Computed values

YAlO3 in Pnma, W substituting for Al, 1 in 8 by HISS → computed gap between the highest occupied and lowest unoccupied levels 3.644 eV, net spin magnetization integrated over the cell 3 Bohr magnetons
(100)-oriented Ti2IrSi2 surface in P4/mbm, #127, 9.1 Å thin film by HISS → work function φ 4.36 eV
InMnF3 in Ama2, #40 by DFT (PBEsol) (remark: not the ground state; doubtful: it relaxed to a cell whose proportions differ from the given one's by over 8%) → electron band mass 0.60 m0
Ga3Al5P2As6 in R3m, #160, indium at the aluminum position (site 4 of 5), 1 in every 15 substituted by DFT (PBEsol) → ΔE_sub 0.63 eV
Z-phase TaCrN in P4/nmm, #129 by DFT (PBEsol) → average volume per atom 10.9 Å^3/atom
Heusler FeCo2Ge in Fm-3m, #225, tin at the cobalt position, 1 in every 16 substituted by optB88-vdW (remark: doubtful: it includes the strain energy of another functional's geometry) → ΔE_sub 3.33 eV
Lu4Hf3O12 in P-1, #2 by r²SCAN0 → computed largest energy gap near the Fermi level 7.285 eV, computed gap between the highest occupied and lowest unoccupied levels 7.285 eV
pyrite-type lead(IV) oxide, scandium at the lead position, 1 in every 8 substituted by r²SCAN+rVV10 → net spin magnetization integrated over the cell 1 Bohr magnetons, maximum site-projected spin moment 0.120 Bohr magnetons
AmI2 in P21/c, (001) surface, 7.6 Å film by DFT (PBEsol) → mean distance to the closest neighbouring atom 3.037 angstrom, distance between the top and bottom atomic planes of the slab 6.974 angstrom, shortest interatomic contact 2.944 angstrom
BaCaTi2O6 in P4mm, #99 by r2SCAN meta-GGA → lattice parameter a 3.924 angstrom, unit-cell parameter c 7.915 angstrom, D_calc 5.030 g/cm^3, mean distance to the closest neighbouring atom 2.073 angstrom, mean Ca–neighbor distance (12 nearest neighbors) 2.734 angstrom
TaIrCoAl in R3m by PBEsol+DMFT → highest long-lived on-site d-electron moment in the paramagnetic (PM) phase 1.630 Bohr magnetons, max. instantaneous d moment 1.903 Bohr magnetons
(10-10)-oriented TaNiSi surface in P-62m, #189, 21.2 Å thin film by r2SCAN meta-GGA → γ_surf 2.89 J/m2
Sc2IrCrO8 in Cmmm, #65, chlorine at the oxygen position (next to 1 Cr and 2 Sc), dopant: Cl, 12.5% by r2SCAN meta-GGA (remark: doubtful) → average DOS within approximately ±0.4 eV of the Fermi level 0.292 states/eV per atom, net spin magnetization integrated over the cell 0.003 Bohr magnetons, maximum site-projected spin moment 1.950 Bohr magnetons, spin polarisation near the Fermi level 11.58 %
(110)-oriented Au5Cu4Ge surface in P4/mmm, #123, 4.4 Å thin film by r2SCAN meta-GGA → average DOS within approximately ±0.2 eV of the Fermi level 0.360 states/eV per atom
V3Zn2N in P4132, neutral O interstitial, 24-atom cell by HSE06 hybrid DFT → computed gap between the highest occupied and lowest unoccupied levels 0.019 eV
Sr2Ag2AsSb in Amm2, #38 by optB88-vdW → average DOS within approximately ±0.4 eV of the Fermi level 0.065 states/eV per atom
Hf5Zr2N2 in C2/m, #12, oxygen at the nitrogen position, 1 in every 8 substituted by r2SCAN meta-GGA → lattice parameter a 10.29 angstrom, lattice parameter b 4.428 angstrom, unit-cell parameter c 7.245 angstrom, avg. dopant–NN distance (6 neighbors) 2.265 angstrom, ΔV/V (per-atom volumes) -0.149 %
(110)-oriented pyrite-type SiN2 surface, 4.7 Å thin film by HSE06 hybrid DFT → electron affinity 4.73 eV
HgZn2S2Te in Imm2, #44 by Stillinger-Weber (force field) → lowest zone-center optical phonon frequency (negative if imaginary) 71.69 1/cm
Tl2AlF5 in Cmcm, Pb substituting for Tl, 1 in 8 by DFT-LDA → net spin magnetization integrated over the cell 1 Bohr magnetons, maximum site-projected spin moment 0.722 Bohr magnetons
PtNi2Cu3Al6 in I4mm, #107, indium at the aluminum position (next to 6 Al, 2 Cu, 4 Ni and 2 Pt), dopant: In, 8.33% by r2SCAN meta-GGA → average DOS within approximately ±0.4 eV of the Fermi level 0.236 states/eV per atom
ZrSnS3Se in Pmn21, #31, two-dimensional crystal, 5L by HISS+SOC (remark: doubtful) → ionisation energy 6.86 eV
SnO2 (stannic oxide) in Fd-3m, #227, (001)-oriented surface, 6.7 Å thin film by DFT-LDA → electron affinity 5.32 eV; vs measured: SnO2 (P42/mnm): electron affinity = 4.8 eV
CdZn2STe2 in C222, #21, neutral zinc vacancy, 24-atom cell, chemical potentials of the pure elements by MACE-MPA-0+D3(BJ) (machine-learned potential) → defect formation energy 1.51 eV